compound; symmetry; system; functional; result
HfZrIr2Co2In2; P-4m2; -2.4% biaxial strain in the (001) plane; DFT (PBEsol); strain perpendicular to the (001) plane 3.846 %
hexagonal Sc₂CuGe₃; P6̄m2, no. 187; -; r²SCAN+D3(BJ)-ATM; DOS within ~0.2 eV of E_F 0.398 states/eV per atom